r2SCAN+rVV10 gives pseudomorphic Pd on clean Ti-terminated TiN(111) (1 monolayer) (remark: the slab's magnetism may be an artefact) a work function of 4.15 eV, a d_min(first layer–Ti_sub) of 2.64 Å, a mean Bader charge per first-layer atom of -0.65 e, an absolute Hirshfeld spin moment per atom of the top layer of 0.00 Bohr magnetons and a d-band center of the topmost atomic layer (E_F = 0) of -2.54 eV.
r2SCAN+rVV10 gives an Ni(100) substrate with a pseudomorphic Co coating (1 monolayer) a work function of 4.50 eV, a d_min(first layer–Ni_sub) of 2.43 Å, a mean Bader charge per first-layer atom of 0.09 e, an absolute Hirshfeld spin moment per atom of the top layer of 2.03 Bohr magnetons and a d-band center of the topmost atomic layer (E_F = 0) of -1.96 eV.
DFT-r2SCAN predicts that a free-standing 0.62 nm thick (111) film of copper (Cu) (space group #225) (3 atomic layers, with 9 N atoms/nm² adsorbed in an ordered layer on the top face) (remark: this method missed its lab check on elements' work functions; the adsorbed layer is unstable against desorbing as molecules) has an electron work function W, mean of the top and bottom sides of 5.67 eV.
r2SCAN+rVV10 predicts that TiN(111), with a full layer of O in the places of the next N, after adsorbing 19.4 F per nm² (0.93 nm² cell) (remark: a rebuilt layer, which a real surface needn't reach) has a work function of 7.29 eV and a work function shift with respect to the unmodified surface of 1.66 eV.
r2SCAN+rVV10 predicts that an inhibitor layer of butanethiol (bound by BuSH + OH* → C4H9S* + H2O) on disordered RuO2 layer on Ru(0001), with 3.8 OH per nm² (a model of ruthenium's native oxide) (1.57 nm² cell, 0.6 molecules per nm²) (remark: one patch of a glass that a learned potential made; sensitive to the site) has a work function of 5.19 eV.
rev-vdW-DF2 predicts that a layer of adsorbed N(CH3)2 on aluminum-terminated RuAl (100) (1.07 nm² cell) (remark: a forced packing, past saturation; the program warned about an electronic state) has a surface work function at 7.4 adsorbates/nm² of 3.69 eV and an average net Bader charge on each adsorbate at 7.4 nm^-2 of -0.82 e.
r2SCAN+rVV10 predicts that pseudomorphic Rh on Nb(100) (2 monolayers) has a work function of 4.70 eV, a d_min(first layer–Nb_sub) of 2.70 Å, a mean Bader charge per first-layer atom of -0.62 e, an absolute Hirshfeld spin moment per atom of the top layer of 0.00 Bohr magnetons and a d-band center of the topmost atomic layer (E_F = 0) of -1.60 eV.
DFT-r2SCAN gives a free-standing 1.65 nm diameter [010] nanowire of nickel monosilicide (NiSi) (space group #62) (60 atoms per repeat, as Ni30Si30) (remark: this method missed its lab check on elements' work functions; partly reconstructed from the ideal cut) a work function of 4.62 eV.